First-principles data

r2SCAN+D3(BJ) gives the As_{S} defect (site 1 of 3) in trigonal HfSn₂S₆ [P3̄m1] (1 out of 24) an energy of substitution of 2.20 eV.
HSE06 hybrid DFT gives the Zn_{Cu} defect in monoclinic Cu₂B₂SSe₃ [C2] (1 out of 8) an energy of substitution of 1.68 eV.